First-principles data

- Pb8Zn(BO3)6 (No. 148): r2SCAN+SOC VB spin splitting 0.00 meV, valence-band spin-splitting strength α_v 0.00 eV Å, conduction-band spin splitting Δ_c 0.00 meV, spin-splitting coefficient α for conduction electrons 0.00 eV Å